Relaxed structures from a DFT study of P on Si's site next to interstitial N in SiC (P63mc)

They can include metastable forms and reference structures, such as a clean host or a free molecule. Learned potentials proposed many of the starting structures, and made any amorphous part.

A periodic cell (C200NPSi199), relaxed in r2SCAN:
401
Lattice="15.3894 0 0 -7.6947 13.3276 0 0 0 20.1543" pbc="T T T"
Si 0 0.004 0.002
Si 3.08 0.004 0.002
Si 6.157 0.005 0
Si 9.232 0.005 0
Si 12.309 0.004 0.002
Si -1.54 2.669 0
Si 1.54 2.669 0
Si 4.619 2.67 -0.001
Si 7.694 2.673 -0.001
Si 10.77 2.67 -0.001
Si 0 5.333 -0.001
Si -1.539 7.999 0
Si 1.538 7.999 0
Si -6.156 10.668 -0.001
Si -3.077 10.667 0.001
Si 0 10.664 0
Si 3.076 10.667 0.001
Si 6.155 10.668 -0.001
C 0 0.008 1.893
C 3.082 0.008 1.894
C 6.159 0.008 1.892
C 9.23 0.008 1.892
C 12.307 0.008 1.894
C -1.541 2.672 1.89
C 1.54 2.672 1.89
C 4.621 2.673 1.891
C 7.694 2.681 1.893
C 10.768 2.673 1.891
C -3.079 5.338 1.887
C 0 5.336 1.889
C 3.079 5.338 1.887
C 6.152 5.349 1.877
C 9.237 5.349 1.877
C -4.614 8.009 1.883
C -1.539 8.001 1.89
C 1.538 8.001 1.89
C 4.613 8.009 1.883
C 7.694 8.013 1.879
C -6.155 10.674 1.888
C -3.075 10.672 1.893
C 0 10.665 1.891
C 3.074 10.672 1.893
C 6.154 10.674 1.888
Si 0 1.786 2.52
Si 3.08 1.786 2.521
Si 6.159 1.784 2.522
Si 9.23 1.784 2.522
Si 12.308 1.786 2.521
Si -1.541 4.449 2.519
Si 1.54 4.449 2.519
Si 4.62 4.454 2.516
Si 7.694 4.473 2.502
Si 10.769 4.454 2.516
Si -3.08 7.115 2.517
Si 0 7.112 2.52
Si 3.079 7.115 2.517
Si 6.155 7.129 2.507
Si 9.234 7.129 2.507
Si -4.616 9.786 2.516
Si -1.539 9.777 2.521
Si 1.538 9.777 2.521
Si 4.616 9.786 2.516
Si 7.694 9.789 2.515
Si -3.073 12.449 2.525
Si 0 12.441 2.517
Si 3.072 12.449 2.525
Si -6.154 12.451 2.522
Si 6.153 12.451 2.522
C 0 1.789 4.416
C 3.084 1.788 4.416
C 6.167 1.783 4.428
C 9.221 1.783 4.428
C 12.304 1.788 4.416
C -1.542 4.45 4.415
C 1.541 4.45 4.415
C 4.624 4.456 4.412
C 7.694 4.503 4.384
C 10.765 4.456 4.412
C -3.081 7.117 4.414
C 0 7.111 4.417
C 3.081 7.117 4.414
C 6.154 7.147 4.397
C 9.235 7.147 4.397
C -4.615 9.794 4.411
C -1.54 9.774 4.419
C 1.539 9.774 4.419
C 4.614 9.794 4.411
C 7.694 9.801 4.411
C 0 12.43 4.417
C -6.15 12.457 4.42
C -3.064 12.452 4.432
C 3.063 12.452 4.432
C 6.149 12.457 4.42
Si 0 0.014 5.041
Si 3.088 0.015 5.046
Si 6.18 0.001 5.042
Si 9.208 0.001 5.042
Si 12.301 0.015 5.046
Si -1.543 2.674 5.038
Si 1.542 2.674 5.038
Si 4.625 2.677 5.037
Si 7.694 2.736 4.999
Si 10.764 2.677 5.037
Si -3.082 5.339 5.038
Si 0 5.333 5.038
Si 3.081 5.339 5.038
Si 6.15 5.381 5.022
Si 9.239 5.381 5.022
Si -4.615 8.019 5.034
Si -1.541 7.995 5.041
Si 1.54 7.995 5.041
Si 4.614 8.019 5.034
Si 7.694 8.027 5.03
Si -6.154 10.681 5.038
Si -3.076 10.667 5.039
Si 0 10.65 5.045
Si 3.075 10.667 5.039
Si 6.153 10.681 5.038
C 7.694 3.083 6.812
C 0 0.013 6.93
C 3.111 0.014 6.937
C 12.277 0.014 6.937
C 1.545 2.669 6.927
C 4.643 2.676 6.922
C 10.746 2.676 6.922
C 13.844 2.669 6.927
C -3.081 5.337 6.927
C 0 5.327 6.927
C 3.08 5.337 6.927
C 6.115 5.464 6.9
C 9.274 5.464 6.9
C -4.606 8.037 6.921
C -1.542 7.986 6.931
C 1.542 7.986 6.931
C 4.605 8.037 6.921
C 7.694 8.044 6.919
C 0 10.622 6.94
C -6.152 10.686 6.927
C -3.086 10.651 6.926
C 3.085 10.651 6.926
C 6.151 10.686 6.927
C -1.495 13.254 6.965
C 1.494 13.254 6.965
Si 6.101 3.72 7.517
Si 9.288 3.72 7.517
Si 7.694 6.276 7.547
Si 1.55 0.895 7.561
Si 4.658 0.903 7.588
Si 10.731 0.903 7.588
Si 13.838 0.895 7.561
Si 0 3.552 7.559
Si 3.086 3.556 7.558
Si 12.303 3.556 7.558
Si -1.54 6.21 7.56
Si 1.539 6.21 7.56
Si 4.594 6.277 7.555
Si 10.795 6.277 7.555
Si -3.077 8.884 7.563
Si 0 8.851 7.566
Si 3.076 8.884 7.563
Si 6.151 8.911 7.557
Si 9.238 8.911 7.557
Si -1.554 11.466 7.581
Si 1.553 11.466 7.581
Si -4.611 11.559 7.564
Si 4.61 11.559 7.564
Si 7.694 11.565 7.56
P 7.694 0.541 7.753
N 7.694 2.104 7.84
C 6.132 3.593 9.407
C 9.257 3.593 9.407
C 7.694 6.232 9.444
C 1.544 0.884 9.456
C 4.642 0.873 9.473
C 10.747 0.873 9.473
C 13.845 0.884 9.456
C 0 3.545 9.454
C 3.08 3.545 9.451
C 12.308 3.545 9.451
C -1.54 6.205 9.454
C 1.54 6.205 9.454
C 4.614 6.226 9.45
C 10.775 6.226 9.45
C -3.084 8.862 9.458
C 0 8.854 9.46
C 3.084 8.862 9.458
C 6.154 8.889 9.453
C 9.234 8.889 9.453
C -4.615 11.545 9.459
C -1.561 11.477 9.469
C 1.561 11.477 9.469
C 4.614 11.545 9.459
C 7.694 11.552 9.455
C 7.694 0.6 9.565
Si 7.694 2.568 9.772
Si 0 -0.001 10.079
Si 1.542 2.662 10.077
Si 4.635 2.671 10.067
Si 10.753 2.671 10.067
Si 13.847 2.662 10.077
Si 0 5.32 10.078
Si 3.083 5.324 10.075
Si 6.158 5.335 10.071
Si 9.231 5.335 10.071
Si 12.305 5.324 10.075
Si -1.544 7.977 10.082
Si 1.543 7.977 10.082
Si 4.622 7.988 10.081
Si 7.694 8 10.074
Si 10.767 7.988 10.081
Si -3.097 10.623 10.092
Si 0 10.62 10.094
Si 3.096 10.623 10.092
Si 6.157 10.662 10.08
Si 9.232 10.662 10.08
Si -1.582 13.222 10.15
Si 1.581 13.222 10.15
Si -4.613 13.322 10.083
Si 4.612 13.322 10.083
C 7.694 2.626 11.862
C 1.541 2.659 11.966
C 4.623 2.659 11.956
C 10.766 2.659 11.956
C 13.848 2.659 11.966
C 0 5.322 11.967
C 3.08 5.323 11.964
C 6.158 5.325 11.957
C 9.231 5.325 11.957
C 12.308 5.323 11.964
C -1.542 7.984 11.971
C 1.541 7.984 11.971
C 4.622 7.988 11.97
C 7.694 7.993 11.964
C 10.767 7.988 11.97
C -3.087 10.645 11.979
C 0 10.642 11.978
C 3.086 10.645 11.979
C 6.157 10.658 11.97
C 9.232 10.658 11.97
C -4.617 13.319 11.971
C -1.555 13.291 12.007
C 1.555 13.291 12.007
C 4.616 13.319 11.971
C 7.694 13.324 11.967
Si 7.694 4.396 12.545
Si 0 1.774 12.597
Si 3.084 1.773 12.593
Si 6.175 1.77 12.565
Si 9.214 1.77 12.565
Si 12.305 1.773 12.593
Si -1.542 4.436 12.596
Si 1.541 4.436 12.596
Si 4.623 4.434 12.588
Si 10.766 4.434 12.588
Si -3.083 7.098 12.598
Si 0 7.098 12.599
Si 3.082 7.098 12.598
Si 6.161 7.096 12.595
Si 9.228 7.096 12.595
Si -4.624 9.761 12.605
Si -1.544 9.758 12.606
Si 1.543 9.758 12.606
Si 4.624 9.761 12.605
Si 7.694 9.768 12.598
Si -6.158 12.435 12.6
Si -3.092 12.42 12.622
Si 0 12.416 12.617
Si 3.092 12.42 12.622
Si 6.157 12.435 12.6
C 0 1.774 14.493
C 3.079 1.772 14.49
C 6.158 1.769 14.477
C 9.23 1.769 14.477
C 12.309 1.772 14.49
C -1.54 4.438 14.492
C 1.539 4.438 14.492
C 4.618 4.436 14.486
C 7.694 4.426 14.464
C 10.771 4.436 14.486
C -3.08 7.102 14.493
C 0 7.102 14.495
C 3.08 7.102 14.493
C 6.158 7.101 14.49
C 9.231 7.101 14.49
C -4.621 9.767 14.498
C -1.541 9.766 14.5
C 1.541 9.766 14.5
C 4.62 9.767 14.498
C 7.694 9.77 14.494
C -6.157 12.436 14.495
C -3.085 12.428 14.508
C 0 12.427 14.505
C 3.085 12.428 14.508
C 6.157 12.436 14.495
Si 1.54 2.662 15.114
Si 4.622 2.659 15.106
Si 7.694 2.657 15.102
Si 10.766 2.659 15.106
Si 13.848 2.662 15.114
Si 0 5.325 15.115
Si 3.08 5.324 15.112
Si 6.161 5.32 15.101
Si 9.227 5.32 15.101
Si 12.308 5.324 15.112
Si -1.541 7.989 15.118
Si 1.54 7.989 15.118
Si 4.62 7.989 15.116
Si 7.694 7.991 15.113
Si 10.769 7.989 15.116
Si -3.082 10.654 15.124
Si 0 10.653 15.123
Si 3.081 10.654 15.124
Si 6.157 10.659 15.118
Si 9.232 10.659 15.118
Si -7.695 13.326 15.117
Si -4.62 13.325 15.121
Si -1.541 13.324 15.114
Si 1.54 13.324 15.114
Si 4.619 13.325 15.121
C 0 0.001 17.007
C 3.077 0 17.009
C 6.155 -0.001 17.005
C 9.234 -0.001 17.005
C 12.312 0 17.009
C 1.539 2.664 17.005
C 4.618 2.663 17
C 7.694 2.663 16.998
C 10.77 2.663 17
C 13.849 2.664 17.005
C 0 5.329 17.005
C 3.078 5.328 17.002
C 6.158 5.328 16.996
C 9.231 5.328 16.996
C 12.31 5.328 17.002
C -1.54 7.993 17.007
C 1.539 7.993 17.007
C 4.617 7.995 17.004
C 7.694 7.997 17.003
C 10.772 7.995 17.004
C -6.156 10.663 17.007
C -3.079 10.659 17.011
C 0 10.658 17.011
C 3.078 10.659 17.011
C 6.156 10.663 17.007
Si 1.539 0.889 17.638
Si 4.617 0.889 17.635
Si 7.694 0.89 17.633
Si 10.771 0.889 17.635
Si 13.85 0.889 17.638
Si 0 3.553 17.634
Si 3.08 3.552 17.632
Si 6.157 3.553 17.629
Si 9.231 3.553 17.629
Si 12.309 3.552 17.632
Si -1.54 6.217 17.634
Si 1.539 6.217 17.634
Si 4.618 6.218 17.629
Si 7.694 6.219 17.627
Si 10.771 6.218 17.629
Si -3.078 8.883 17.637
Si 0 8.882 17.637
Si 3.078 8.883 17.637
Si 6.155 8.886 17.633
Si 9.233 8.886 17.633
Si -4.617 11.551 17.638
Si -1.539 11.551 17.637
Si 1.538 11.551 17.637
Si 4.616 11.551 17.638
Si 7.694 11.552 17.637
C 1.539 0.892 19.535
C 4.618 0.893 19.532
C 7.694 0.894 19.532
C 10.771 0.893 19.532
C 13.849 0.892 19.535
C 0 3.556 19.531
C 3.079 3.556 19.53
C 6.156 3.559 19.527
C 9.233 3.559 19.527
C 12.31 3.556 19.53
C -1.539 6.221 19.531
C 1.539 6.221 19.531
C 4.615 6.225 19.524
C 7.694 6.226 19.524
C 10.774 6.225 19.524
C -3.076 8.889 19.532
C 0 8.887 19.533
C 3.076 8.889 19.532
C 6.154 8.891 19.528
C 9.235 8.891 19.528
C -4.616 11.555 19.533
C -1.538 11.555 19.533
C 1.537 11.555 19.533
C 4.615 11.555 19.533
C 7.694 11.556 19.532
Si 6.154 5.339 20.145
Si 9.235 5.339 20.145
Si -4.616 8.002 20.149
Si 4.615 8.002 20.149
Si 7.694 8.004 20.146
Si -3.079 5.335 20.151
Si 3.079 5.335 20.151
